Computed values

Within PET-OMat-S (machine-learned potential), CdNiS$_{2}$ in No. 156 is found to have a C44 of 10.62 GPa and a Voigt-Reuss-Hill Poisson ratio ν$_{VRH}$ of 0.387.
ordered Sc$_{0.8}$In$_{0.2}$N in No. 139 was studied in PET-OMat-S (machine-learned potential), where its C44 equals 135.5 GPa, its Voigt-Reuss-Hill Poisson ratio ν$_{VRH}$ equals 0.216, its speed of sound (longitudinal, polycrystalline) equals 8.354 km/s, its shear sound speed (polycrystalline) equals 5.030 km/s and its Debye temperature derived from elastic moduli equals 726.4 K.
Within MACE-MPA-0 (machine-learned potential), PdNi in No. 164 is found to have a C44 of 49.47 GPa.
Sn2SiGe3 in P3m1 was studied in MACE-MPA-0 (machine-learned potential), where its C44 equals 20.19 GPa, its Voigt-Reuss-Hill Poisson ratio ν$_{VRH}$ equals 0.326, its H$_{V}$ (empirical estimate) equals 3.440 GPa, its speed of sound (longitudinal, polycrystalline) equals 4.177 km/s, its shear sound speed (polycrystalline) equals 2.121 km/s and its Debye temperature derived from elastic moduli equals 237.7 K.
CdCrTe$_{2}$ in No. 160 was studied in MACE-MPA-0 (machine-learned potential), where its C44 equals 6.34 GPa, its Voigt-Reuss-Hill Poisson ratio ν$_{VRH}$ equals 0.377, its speed of sound (longitudinal, polycrystalline) equals 2.961 km/s, its shear sound speed (polycrystalline) equals 1.317 km/s and its Debye temperature derived from elastic moduli equals 135.9 K.
IrNiSi in No. 189 was studied in PET-OMat-S (machine-learned potential), where its C44 equals 109.6 GPa, its maximum zone-centre phonon frequency ω$_{max}$ of the modelled cell equals 418.0 cm⁻¹, its Voigt-Reuss-Hill Poisson ratio ν$_{VRH}$ equals 0.357, its speed of sound (longitudinal, polycrystalline) equals 5.217 km/s, its shear sound speed (polycrystalline) equals 2.461 km/s and its Debye temperature derived from elastic moduli equals 356.2 K.
Within r²SCAN, Y$_{4}$Sb$_{2}$S$_{3}$ in No. 187 (remark: doubtful: differences from other cells or methods may come from unequal k-meshes, smearings or other settings) is found to have a C44 of 37.37 GPa, a Voigt-Reuss-Hill Poisson ratio ν$_{VRH}$ of 0.276, a speed of sound (longitudinal, polycrystalline) of 4.868 km/s, a shear sound speed (polycrystalline) of 2.710 km/s and a Debye temperature derived from elastic moduli of 297.2 K.
Within MEAM (force field), MnFeCo2 in P4mm is found to have a C44 of 80.79 GPa, a Voigt-Reuss-Hill Poisson ratio ν$_{VRH}$ of 0.344, a speed of sound (longitudinal, polycrystalline) of 5.657 km/s, a shear sound speed (polycrystalline) of 2.756 km/s and a Debye temperature derived from elastic moduli of 408.3 K.